Calculated properties

| Crystal | Case | Method | Remark | Initial-state Zn 1s binding energy relative to the average for zinc in the defect-free film [eV] | Initial-state contribution to the Zn 1s binding energy shift, referenced to the same atom with no defect present [eV] |
|---|---|---|---|---|---|
| amorphous InGaZnO4 (a-InGaZnO4) | Zn atom (bonded to 4 O; to 5 O without the defect; 3.06 Å from the defect) at an O vacancy (charge +2; the missing O was bonded to 2 In and 1 Ga; nearest metals Ga at 2.4 Å, In at 2.5 Å, In at 2.5 Å, Ga at 3.0 Å and Zn at 3.1 Å) | r2SCAN | not checked against measurements; a learned potential made the glass; without the cell's charged background, about 0.2 eV higher per unit of positive charge; with the core hole its sign may differ | -0.11 | 0.09 |